Computed values

| Compound | System | Functional | Remark | Result |
|---|---|---|---|---|
| amorphous indium gallium zinc oxide with an atomic ratio of In:Ga:Zn = 3:2:1 | O atom (of a hydroxyl; neighbours Ga at 1.92 Å (which has 5 O), In at 2.21 Å (6 O); H at 0.968 Å; 0.97 Å from the defect) at interstitial H (charge -1; as a hydroxyl; nearest metals Ga at 2.4 Å, In at 2.8 Å, Zn at 2.9 Å, Zn at 3.0 Å and Ga at 3.6 Å) | HSE06 ΔSCF on r²SCAN geometries | a learned potential made the glass; it may ionize in a larger cell; metals trap two of the electrons, and in HSE06 such forms are almost never as stable as charge +1; includes a lasting rearrangement of the glass; without the cell's charged background, about 0.2 eV higher per unit of positive charge | EB(O 1s) − ⟨EB(O 1s, defect-free film)⟩ 1.63 eV |
| amorphous In-Ga-Zn oxide (In:Ga:Zn = 2:3:1) | O atom (of a hydroxyl; neighbours In at 2.29 Å (which has 6 O), In at 2.38 Å (5 O), In at 2.41 Å (6 O); H at 0.983 Å; 0.98 Å from the defect) at interstitial H (charge -1; as a hydroxyl; nearest metals Ga at 2.3 Å, In at 2.8 Å, In at 2.8 Å, In at 2.9 Å and Ga at 2.9 Å) | LAK ΔSCF on r²SCAN geometries | a learned potential made the glass; metals trap two of the electrons, and in HSE06 such forms are almost never as stable as charge +1; includes a lasting rearrangement of the glass; without the cell's charged background, about 0.2 eV higher per unit of positive charge | EB(O 1s) − ⟨EB(O 1s, defect-free film)⟩ 0.88 eV |
| Ir(111)-(2×2) with 0.25 ML of O in fcc sites | O atom (bonded to C, and to 2 Ir of the surface) of intact adsorbed HCHO, coverage 0.98 per nm² | r²SCAN ΔSCF on r²SCAN+rVV10 geometries | not checked against measurements; at best metastable, as a reacted form is lower | O 1s binding energy shift relative to O bonded to C in gas-phase HCHO (work function of the adsorbate-free surface added) -3.28 eV; O 1s BE shift, initial-state part (adsorbate-free surface WF added, reference: O bonded to C in gas-phase HCHO) 2.01 eV; O 1s BE shift due to final-state effects, referenced to O bound to C in HCHO vapor (WF of the adsorbate-free surface added to the BE) -5.29 eV |
| TiN(001)/monoclinic ZrO2(010)/TiN(001) capacitor with excess oxygen (5.5 atoms/nm²) | O atom (bonded to 1 B at 1.35 Å, 1 Zr at 1.97 Å and 1 Ti at 2.13 Å; bonded to the added B; 1.7 Å into the monoclinic ZrO2(010) from the electrode's outer plane) at interstitial B (1.2 Å outside the electrode's outer plane) in a stack | r²SCAN ΔSCF | atoms' shifts narrowly missed their lab check; one small model of the interface; includes a wider rearrangement of the stack; the shift's zero is unsure by a few tenths of an eV | O 1s core-level shift relative to the mean binding energy 3 to 5.5 Å from the metal in defect-free monoclinic ZrO2(010) 1.16 eV |
| rhombohedral lanthanum aluminate | strontium–hydrogen complex (Sr(La)–H(i)), charge 0, atom: O with 1 H at 0.99 Å, 2 Al at 1.96 to 2.06 Å, 3 La at 2.56 to 2.96 Å and 1 Sr at 2.87 Å, 1.0 Å from the defect | HSE06 ΔSCF on r²SCAN geometries | such values missed their lab check | O 1s binding energy shift with respect to the pristine bulk 2.34 eV |
| amorphous In-Zn-O with In:Zn = 1:3 | O atom (neighbours Zn at 1.95 Å (which has 4 O), In at 2.06 Å (5 O), In at 2.11 Å (6 O), Zn at 2.25 Å (4 O); 2.61 Å from the defect) at an O vacancy with one H 2.1 Å away (charge -1; as H on metal; the missing O was bonded to 2 In and 2 Zn; the metals nearest to the vacant site are Zn at 1.7 Å, In at 2.0 Å, Zn at 2.3 Å, In at 2.6 Å and Zn at 2.6 Å) | HSE06 ΔSCF on r²SCAN geometries | not checked against measurements; a learned potential made the glass; it may ionize in a larger cell; metals trap two of the electrons, and in HSE06 such forms are almost never as stable as charge +1; without the cell's charged background, about 0.2 eV higher per unit of positive charge | EB(O 1s) − ⟨EB(O 1s, defect-free film)⟩ -0.03 eV |
| a-Al2O3 on a-In3GaZn2O8 | O atom (bonded to 3 Al at 1.79 to 1.94 Å; 4.3 Å from the defect's centre; 4.4 Å into the amorphous Al2O3 from the other interface) at an O vacancy (charge +2; 3.3 Å into the amorphous Al2O3 from the interface) in a stack | r²SCAN ΔSCF on HSE06 geometries | atoms' shifts narrowly missed their lab check; one small model of the interface; includes a wider rearrangement of the stack | O 1s CLS vs. the same atom with the defect absent 1.50 eV |
| clean (111) surface of copper | O atom (bonded to H and C, and to Cu of the surface) of intact adsorbed tBuOH, coverage 1.14 per nm² | PBEsol ΔSCF on r²SCAN+rVV10 geometries | not checked against measurements | core-level O 1s binding-energy shift (relative to O bonded to H and C in gaseous tBuOH, after adding the adsorbate-free surface's work function) -0.76 eV |
| HfO2/SiO2 bilayer on (001)-oriented Si0.75Ge0.25 epitaxially strained to the Si lattice | O atom (bonded to 3 Si at 1.78 to 1.90 Å; 2.3 Å from the defect's centre; 1.8 Å into the amorphous SiO2 from the Si0.75Ge0.25/SiO2 interface at the channel's upper face) at a Si dangling bond (backed by one Ge, one O and one Si) with added O (charge +1; 0.2 Å into the Si0.75Ge0.25 from the Si0.75Ge0.25/SiO2 interface at the channel's upper face) in a stack | r²SCAN ΔSCF on HSE06 geometries | atoms' shifts narrowly missed their lab check; one small model of the interface; the alloy is an ordered stand-in; the defect has rebonded away from its first site | ΔEB(O 1s) relative to the average inside the defect-free amorphous SiO2 on the upper channel surface 1.66 eV |
| model 2 of an amorphous SiO2 film on amorphous InGaZnO4 | O atom (bonded to 1 Zn at 1.90 Å, 1 Mg at 1.96 Å and 1 In at 2.07 Å; bonded to the added Mg; 2.1 Å into the amorphous InGaZnO4 from the interface) at Mg on Ga's site with added H (charge 0; 3.3 Å into the amorphous InGaZnO4 from the interface) in a stack | PBEsol ΔSCF on HSE06 geometries | atoms' shifts narrowly missed their lab check; one small model of the interface | O 1s CLS vs. the same atom with the defect absent -0.59 eV; contribution of initial-state effects to the oxygen 1s XPS shift compared with the same atom without the defect -0.59 eV; final-state (screening) contribution to the O 1s binding energy shift relative to the same atom in the defect-free structure 0.00 eV |
| bixbyite indium oxide | gallium–titanium complex (Ga(In)–Ti(In)), charge +1, on the In site with 6 O at 2.13 to 2.23 Å, atom: O with 1 Ti at 1.86 Å and 2 In at 2.21 to 2.26 Å, 1.9 Å from the defect | r²SCAN ΔSCF | such values missed their lab check | O 1s binding energy shift with respect to the pristine bulk 0.12 eV; initial-state contribution to the O 1s core-level shift relative to the perfect crystal 0.28 eV; final-state relaxation contribution to the O 1s BE shift from the perfect-lattice value -0.16 eV |
| amorphous Ga-Zn-O with Ga:Zn = 1:2 | O atom (neighbours Zn at 1.85 Å (which has 3 O), Ga at 1.87 Å (4 O), Ga at 1.91 Å (4 O); 1.99 Å from the defect) at an O vacancy (charge +2; the missing O was bonded to 1 Ga and 2 Zn; nearest metals Zn at 1.8 Å, Ga at 1.9 Å, Zn at 2.2 Å, Ga at 3.1 Å and Zn at 3.4 Å) | LAK ΔSCF on r²SCAN geometries | not checked against measurements; a learned potential made the glass; includes a lasting rearrangement of the glass; without the cell's charged background, about 0.2 eV higher per unit of positive charge | EB(O 1s) − ⟨EB(O 1s, defect-free film)⟩ 0.63 eV |